Calculated properties

* CoFe$_{3}$Ni$_{6}$Pd$_{2}$ (P4mm), +0.5% biaxial strain in the (110) plane: GGA-PBEsol net spin moment 1.23 μB/atom
* Se$_{4}$Ta$_{2}$Ti (C2/m): SCAN net spin moment 0.20 μB/atom